First-principles data

| Compound | Symmetry | Functional | Result |
|---|---|---|---|
| Sr2ZnAsP | Pmmn | HSE | calculated E$_{g}$^dir 0.78 eV |
| orthorhombic strontium zinc phosphide Sr$_{2}$ZnP$_{2}$ | Ibam, No. 72 | HSE | calculated E$_{g}$^dir 1.72 eV; calculated SOC-corrected band gap 1.40 eV |